* [MoF(OH)3(H2O)2]- in aqueous media, octahedral, quartet: B3LYP-D4/C-PCM with no outer waters highest harmonic wavenumber 3816 cm-1
* epitaxial Au strained to the in-plane lattice of Pd(100): r2SCAN+rVV10 biaxial misfit strain (positive if stretched) (against its own fcc (100)) -5.1 %
* amorphous Al2O3 with 7.2 OH per nm², H2O adsorbed on a full inhibitor layer of butylphosphonic acid (bound by BuPO3H2 + OH* → PC4H10O3* + H2O; 5.4 per nm²), 1.11 nm² cell: transition-state theory on r2SCAN+rVV10 (remark: this method missed its lab check on layers' densities and losses; one patch of a glass that a learned potential made; the reference surface relaxed to a lower form; the slab has a lower form) Arrhenius activation energy of molecular desorption (250 °C) 0.40 eV, log10 of the prefactor of molecular desorption in s⁻¹ (250 °C) 15.8, log10 of the rate constant of molecular desorption in s⁻¹ (150 °C) 11.1, log10 of the rate constant of molecular desorption in s⁻¹ (250 °C) 12.0, log10 of the rate constant of molecular desorption in s⁻¹ (350 °C) 12.6, log10 of the rate constant of molecular desorption in s⁻¹ (450 °C) 13.0
* Ni2Ga3 [P-3m1, No. 164], (10-11) top surface, current in that plane and perpendicular to [-12-10], single crystal with fully diffuse surfaces: r2SCAN + a Boltzmann size-effect model (remark: not checked against measurements; its bulk resistivity comes from a calculation that missed its lab check) thin-film resistivity at 295 K (5 nm thick) 28.2 μΩ cm, thin-film resistivity at 295 K (10 nm thick) 18.7 μΩ cm, thin-film resistivity at 295 K (20 nm thick) 13.4 μΩ cm
* an isolated pair of neutral Cd and Bi atoms, lowest electronic state found, relative to the separate atoms: scalar-relativistic ωB97M-V (remark: not checked against measurements; lacks spin-orbit coupling, which matters here) interaction energy (2 Å apart) 5.091 eV, interaction energy (2.2 Å apart) 2.073 eV, interaction energy (2.4 Å apart) 0.808 eV, interaction energy (2.6 Å apart) 0.209 eV, interaction energy (2.8 Å apart) -0.083 eV
* amorphous SiO2 with 1.4 free OH per nm², etch step (*O)3Si(OH) + HF(g) + HF(g) → (*O)3SiF + HF(g) + H2O(g) (HF replacing OH, with a second HF as the proton's relay), at the Si that starts bonded to O at 1.62, O at 1.64, O at 1.64 and O at 1.66 Å, whose 1.62 Å bond breaks, 1.45 nm² cell: HSE06-D3(BJ)//r2SCAN+rVV10 with a ωB97M-V cluster correction (remark: not checked against measurements; one patch of a glass that a learned potential made; one site of one small amorphous model; the surface is metastable, as it has a lower form) co-adsorption energy of both molecules before reaction (negative if bound) -0.86 eV
* gas-phase reaction CH2CHCHCCH2 → CH2CHCHCCH + H: r2SCAN-D4//PBE0-D3(BJ) reaction enthalpy at 298 K 333.7 kJ/mol
* amorphous InGaZnO_x (In/Ga/Zn molar ratio 1/4/1), Ga atom (bonded to 4 O at 1.83 to 1.89 Å) (the highest in coupling of 3 such), defect-free, quenched sample 2: r²SCAN (remark: such values missed their lab check; a learned potential made the glass) quadrupole coupling C_Q of ⁷¹Ga 25.6 MHz, field-gradient asymmetry η 0.52
* oxygen-doped wurtzite AlN (6.25% of the anion sites) with 2.08% compensating cation vacancies, stress-free, Al47N45O3 cell, single domain: LDA (remark: not checked against measurements) piezoelectric constant e33 1.60 C/m², piezoelectric constant e31 -0.71 C/m², piezoelectric constant e15 -0.37 C/m², piezoelectric constant e31,f of a clamped film -1.22 C/m²
* RuAl (CsCl structure) Σ3 (112)[1-10] STGB containing W substituted for Ru, 2.29 solute atoms per nm²: r2SCAN + Landauer transport (remark: this method missed its lab check on pure metals' clean boundaries; may not be converged) specific resistance added to the clean boundary's 0.345 fΩ m², specific resistance 1.00 fΩ m², mean electron reflection probability 57.8 %, Landauer conductance per area 0.5774 ×10¹⁵ S/m²
* cubic indium sesquioxide, Au(i), in the growth that favours it most, with chemical potentials relative to the elements of 0 eV for Au: r2SCAN with HSE06 band edges (remark: a lower state may be missing; the defect may not keep this charge in a larger cell; an unsure finite-size correction; not checked against measurements) formation energy with Fermi level at valence band top (charge +5) 0.19 eV
* gaseous NiCl2(cod), cod: 1,5-cyclooctadiene: ωB97M(2)//PBE0-D3(BJ) (remark: a ground state's spin is unsure) energy of the singlet relative to the triplet -54.9 kJ/mol
* gaseous dichlorobis(cyclopentadienyl)zirconium (ZrCp2Cl2), C atom (bonded to H, 2 C and Zr; one of 10 alike), isolated molecule: r2SCAN+rVV10 bond length C-H 1.08 Å, shortest bond length C-C 1.41 Å, longest bond length C-C 1.42 Å, bond length C-Zr 2.53 Å
* diamond-cubic Ge [Fd-3m], Mn migration by the interstitial mechanism, path: the lowest for long-range travel, charge +2: r²SCAN migration barrier 0.50 eV
* tetragonal Hf0.5Zr0.5O2 in P42/nmc with non-compensating O vacancies at 3.12% of the O sites, clamped to the polar phase's (111) plane at 0% biaxial strain, in its own lowest orientation, one quasi-random Hf16Zr16O62 cell: r2SCAN+rVV10 (remark: not checked against measurements) mean optical permittivity 5.35
* amorphous InGaZnO_x (In/Ga/Zn molar ratio 5/1/3), In atom (bonded to 5 O; to 6 O without the defect; 2.72 Å from the defect) at interstitial H (charge -1; as a hydroxyl; nearest metals Zn at 2.4 Å, In at 2.6 Å, In at 2.7 Å, In at 2.7 Å and In at 2.8 Å): HSE06 on r2SCAN geometries (remark: such values missed their lab check, which had only other elements; a learned potential made the glass; it may ionize in a larger cell; metals trap two of the electrons, and in HSE06 such forms are almost never as stable as charge +1) quadrupole coupling C_Q of ¹¹⁵In -180 MHz
* amorphous indium zinc oxide with an atomic In:Zn ratio of 2:1, In atom (with a share of the trapped electrons; neighbours O at 2.16, 2.17, 2.31 and 2.36 Å; nearest metal In at 3.04 Å; 2.89 Å from the defect) at interstitial H (charge -1; as a hydroxyl; nearest metals In at 2.3 Å, Zn at 2.3 Å, In at 2.4 Å, In at 2.5 Å and In at 2.9 Å): HSE06 on r2SCAN geometries (remark: such values missed their lab check, which had only other elements; a learned potential made the glass; it may ionize in a larger cell; metals trap two of the electrons, and in HSE06 such forms are almost never as stable as charge +1; includes a lasting rearrangement of the glass) quadrupole coupling C_Q of ¹¹⁵In 229 MHz, field-gradient asymmetry η 0.58
* F_O in amorphous In-Ga-Zn-O (In:Ga:Zn = 2:2:1): HSE06 (relaxed in HSE06) (remark: a learned potential made the glass; not checked against measurements; some sites trap no further electrons; some of its traps are shallow in r2SCAN, and may ionise in a larger cell) standard deviation over sites of the transition level (+1/-1) 0.26 eV
* gas-phase unimolecular decomposition of the YCl3(CO) cation to YCl2(CO) + Cl⁺: ωB97M-V//ωB97X-D3(BJ) (remark: not checked against measurements) dissociation energy at 0 K 7.73 eV
* loss of one H atom from adsorbed HCOOH to the Rh(211) surface, leaving HCOO* and H*: optB88-vdW//rev-vdW-DF2 (remark: not checked against measurements) reaction energy (each species adsorbed separately) -0.83 eV
* silicon-I, C(i)-As(Si), charge 0, spin 1/2, about Cs symmetry, nucleus: Si with 1 C at 1.86 Å and 3 Si at 2.32 to 2.43 Å, 1.86 Å from the atom with the most spin: r2SCAN on HSE06 geometries (remark: sensitive to the k-mesh) net spin on the atom (in its Voronoi cell) 0.006 electrons
* reactant complex of the gas-phase reaction Si(CH3)3(NHSi(CH3)3) + cyclo[OSiH2OSiH2] → Si(CH3)3(NHSiH2OSiH2OSi(CH3)3), singlet; second reactant: a molecular model of a siloxane ring of two Si; surface modeled: silica: r2SCAN-D4//ωB97X-D3(BJ) (remark: not checked against measurements) enthalpy at 298 K relative to the separated reactants -21.1 kJ/mol
* gas-phase ligand exchange between Al(CH3)2Cl and Zn(C2H5)2 to form Al(C2H5)(CH3)2 and Zn(C2H5)Cl: collision-limit rate theory on ωB97M-V//ωB97X-D3(BJ) (remark: not checked against measurements; no saddle was found, and the real rate may be far lower) log10 of an upper bound on the rate constant in cm³ molecule⁻¹ s⁻¹ (100 °C, high-pressure limit) -11.1, log10 of an upper bound on the rate constant in cm³ molecule⁻¹ s⁻¹ (200 °C, high-pressure limit) -10.7, log10 of an upper bound on the rate constant in cm³ molecule⁻¹ s⁻¹ (300 °C, high-pressure limit) -10.5, log10 of an upper bound on the rate constant in cm³ molecule⁻¹ s⁻¹ (400 °C, high-pressure limit) -10.3
* AlH2F adsorbate on W(110): rev-vdW-DF2 (remark: some starts fell apart, so it may be short-lived) shortest bond from adsorbate Al to surface W 2.65 Å, shortest bond from adsorbate H to surface W 1.82 Å, Al-F bond length within the adsorbate 1.66 Å, Al-H bond length within the adsorbate 1.83 Å
* monoclinic hafnium dioxide, H(i)-Sr(Hf), charge -1, C1 symmetry, atom: the defect's H, with 1 O, 1 Hf and 1 Sr as neighbours: r²SCAN single-atom (Einstein) wavenumber (stiffest axis, with all other atoms held) 3509 cm-1, single-atom (Einstein) wavenumber (middle axis, with all other atoms held) 849 cm-1, single-atom (Einstein) wavenumber (softest axis, with all other atoms held) 644 cm-1
* dissociative ionization of gaseous Ni(CO)3(PF3) by electron impact to give Ni(CO)2(PF3) + CO⁺ + 2 e⁻: PBE0-D3(BJ)//ωB97X-D3(BJ) (remark: not checked against measurements) thermochemical threshold energy at 0 K 15.26 eV
* β-Si3N4(0001) with surface group densities of 6.0 nm⁻² (OH) and 6.0 nm⁻² (NH), reaction O-H* + HfCp2Me2 → O-Hf(C5H5)2Me* + CH4 (HfCp2Me2 = bis(cyclopentadienyl)dimethylhafnium), 1.50 nm² cell: HSE06-D3(BJ)//r2SCAN+rVV10 (remark: not checked against measurements; the slab has a lower form) reaction energy (from the separated reactants to the adsorbed products) -2.72 eV, reaction energy (from the separated reactants to the separated products) -2.53 eV, desorption energy of the gaseous product 0.19 eV
* amorphous In-Ga-Zn oxide (In:Ga:Zn = 1:3:2), Ga atom (neighbours O at 1.84, 1.90, 1.99, 2.05 and 2.32 Å; H at 1.95 Å; nearest metal Zn at 2.74 Å; 1.95 Å from the defect) at interstitial H (charge 0; as H on metal; nearest metals Zn at 1.8 Å, Ga at 1.9 Å, Ga at 2.8 Å, Ga at 2.8 Å and Zn at 3.1 Å): r²SCAN (remark: a learned potential made the glass; this form is never the stable one in HSE06) net s spin on the atom (in its PAW sphere) -0.011 electrons, net p spin on the atom (in its PAW sphere) 0.001 electrons, net d spin on the atom (in its PAW sphere) 0.019 electrons
* the reaction TiF* → Ti* + F* on Si-terminated C54-TiSi2(111): harmonic transition-state theory on rev-vdW-DF2 (remark: this method missed its lab check on barriers) log10 of the forward rate constant in s⁻¹ (200 °C) 1.3, log10 of the forward rate constant in s⁻¹ (300 °C) 3.2, log10 of the forward rate constant in s⁻¹ (400 °C) 4.6, log10 of the backward rate constant in s⁻¹ (300 °C, per site at unit coverages) 12.4
* amorphous InGaZnO4, 96 O atoms, defect-free, quenched sample 4: r2SCAN with semicore states (remark: such values missed their lab check; a learned potential made the glass) mean size of the quadrupole coupling C_Q of ¹⁷O (over all) 3.66 MHz, mean size of the quadrupole coupling C_Q of ¹⁷O (over the 54 bonded to 3 metals) 4.63 MHz, mean size of the quadrupole coupling C_Q of ¹⁷O (over the 42 bonded to 4 metals) 2.41 MHz
* SiO2 on the polar planes of SiC (4H polytype, model 3), C atom (bonded to 4 Si at 1.82 to 1.87 Å; 2.6 Å from the defect's centre; 1.5 Å into the 4H-SiC from the interface at the Si face (0001) of 4H-SiC) at a C dangling bond (backed by three Si, a C adatom on the hollow site) (charge 0; spin moment 1 μB; 0.4 Å into the amorphous SiO2 from the interface at the Si face (0001) of 4H-SiC) in a stack: HSE06 ΔSCF (remark: atoms' shifts narrowly missed their lab check; one small model of the interface; the mean of any spin-split line) core-level C 1s binding-energy shift (relative to the mean line inside the 4H-SiC without the defect) -0.54 eV
* SiBrI2 adsorbate on TaSi2(10-12), Si-terminated: rev-vdW-DF2 net Bader charge on the adsorbate -0.45 e, work function change on adsorption (one adsorbate per 1.53 nm²) 0.09 eV, highest harmonic wavenumber of the adsorbate 388 cm-1